Simulation summary

transition-state theory on ωB97M-V//r²SCAN+rVV10 gives the reaction Ru(chd)(CO)2* + H2 → Ru(chd)(CO)2(H2) (which leaves the surface) on amorphous SiO2 with 4.1 OH per nm², carrying the product of Ru(chd)(CO)3 → Ru(chd)(CO)2* + CO (at a gas pressure of 10 Pa, in a 1.45 nm² simulation cell) (remark: not checked against measurements; one patch of a glass that a learned potential made; the precursor's own reaction is doubtful; the slab has a lower form) a Arrhenius activation energy of desorption of the gaseous product (250 °C) of 0.65 eV and a log10 of the rate constant of desorption of the gaseous product in s⁻¹ (250 °C) of 11.6. transition-state theory on optB88-vdW//r²SCAN+rVV10 predicts that the reaction C6H5S* + H2O → PhSH + OH* at a full inhibitor layer of benzenethiol (bound by PhSH + OH* → C6H5S* + H2O; 4.2 per nm²) on a-HfO2 slab with 6.7 surface OH per nm² (at a gas pressure of 10 Pa, in a 1.19 nm² simulation cell) (remark: r2SCAN+rVV10 missed its lab check on layers' densities and losses; one patch of a glass that a learned potential made; with estimated vibrations) has a Arrhenius activation energy of desorption of the gaseous product (250 °C) of 0.85 eV and a log10 of the rate constant of desorption of the gaseous product in s⁻¹ (250 °C) of 8.7. transition-state theory on ωB97M-V//r²SCAN+rVV10 gives the reaction [C2H3O2]* + Hf(MeCp)2Me2 → Me* + [C2H3O2]Hf(MeCp)2Me (Hf(MeCp)2Me2 = dimethylbis(methylcyclopentadienyl)hafnium) at a full inhibitor layer of acetic acid (bound by AcOH + NH2* → C2H3O2* + NH3; 4.3 per nm²) on amorphous Si3N4, surface groups: 4.3 NH2/nm² + 4.3 NH/nm² (at a gas pressure of 10 Pa, in a 1.16 nm² simulation cell) (remark: not checked against measurements; its edge-sharing tetrahedra may be unusually reactive; one patch of a glass that a learned potential made; the slab has a lower form; with estimated vibrations) a Arrhenius activation energy of desorption of the gaseous product (250 °C) of 1.02 eV and a log10 of the rate constant of desorption of the gaseous product in s⁻¹ (250 °C) of 10.1.